Computed values

amorphous InGaZnO4, O atom (bonded to 2 Ga and 2 Zn; to 2 Ga and 1 Zn without the defect; 3.24 Å from the defect) at an O vacancy (charge +2; the missing O was bonded to 1 Ga and 2 Zn; nearest metals Zn at 2.3 Å, Zn at 3.0 Å, Ga at 3.4 Å, Zn at 3.5 Å and Ga at 3.6 Å) by r²SCAN (remark: not checked against measurements; a learned potential made the glass; includes a lasting rearrangement of the glass; without the cell's charged background, about 0.2 eV higher per unit of positive charge; with the core hole its sign may differ) → O 1s XPS binding energy shift (initial-state approximation) referenced to the mean of all O sites in the defect-free film 0.72 eV, defect-induced initial-state shift in the O 1s binding energy of the same atom 0.69 eV
a-InGaZnO (In:Ga:Zn = 1:2:1), O atom (bonded to 3 Ga; 3.01 Å from the defect) at interstitial H (charge -1; as H on metal; nearest metals In at 1.8 Å, In at 2.6 Å, In at 3.2 Å, In at 3.4 Å and Ga at 3.4 Å) by r²SCAN (remark: not checked against measurements; a learned potential made the glass; usually not the lowest form at this charge; without the cell's charged background, about 0.2 eV higher per unit of positive charge; with the core hole its sign may differ) → O 1s XPS binding energy shift (initial-state approximation) referenced to the mean of all O sites in the defect-free film 0.78 eV, defect-induced initial-state shift in the O 1s binding energy of the same atom -0.04 eV
amorphous In-Ga-Zn oxide (In:Ga:Zn = 1:3:6), O atom (bonded to 1 In, 1 Ga and 2 Zn; 3.84 Å from the defect) at interstitial H (charge -1; as a hydroxyl; nearest metals Zn at 2.5 Å, Zn at 2.6 Å, Zn at 2.7 Å, Ga at 2.8 Å and Ga at 2.8 Å) by r²SCAN (remark: not checked against measurements; a learned potential made the glass; metals trap two of the electrons, and in HSE06 such forms are almost never as stable as charge +1; without the cell's charged background, about 0.2 eV higher per unit of positive charge; with the core hole its sign may differ) → O 1s XPS binding energy shift (initial-state approximation) referenced to the mean of all O sites in the defect-free film -0.28 eV, defect-induced initial-state shift in the O 1s binding energy of the same atom -0.05 eV
amorphous indium-zinc oxide (2:1 In:Zn), O atom (bonded to 4 In; 3.94 Å from the defect) at an O vacancy holding one H (charge +1; as H on metal; the missing O was bonded to 2 In and 2 Zn; nearest metals In at 2.1 Å, Zn at 2.2 Å, Zn at 2.6 Å, In at 2.6 Å and Zn at 3.3 Å) by r²SCAN (remark: not checked against measurements; a learned potential made the glass; without the cell's charged background, about 0.2 eV higher per unit of positive charge; with the core hole its sign may differ) → O 1s XPS binding energy shift (initial-state approximation) referenced to the mean of all O sites in the defect-free film 0.21 eV, defect-induced initial-state shift in the O 1s binding energy of the same atom 0.10 eV